First-principles data

Compound; System; Method; Remark; Cu 2p3/2 BE (vs. EF, one-point calibration to experiment) [eV]; Binding energy offset of the copper 2p3/2 photoemission peak from the substrate's own peak [eV]
clean Cu(111); "surface Cu atom (bonded to 9 Cu, and to W of the adsorbate; level with the adsorbate-free surface's top heavy atom; one of 2 alike) beside the adsorbed product of the step W(CO)6 → W(CO)5* + CO*, adsorbate coverage of 1.14 per nm²"; RPBE ΔSCF on r2SCAN+rVV10 geometries; "its lab check passed, but had no case like this; the product may have lower forms"; 932.76; -0.05